Computed values

When vanadium at the boron position in Al7BN8 (space group Cm, No. 8) (ordered alloy) is calculated with DFT-r2SCAN, the dNN(V–N) at q = +2 is 1.83 angstrom, the off-centre displacement of the V atom at charge +2 is 0.10 angstrom, the dNN(V–N) at q = 0 is 1.99 angstrom, the off-centre displacement of the V atom at charge 0 is 0.17 angstrom, the dNN(V–N) at q = -1 is 2.09 angstrom and the off-centre displacement of the V atom at charge -1 is 0.24 angstrom.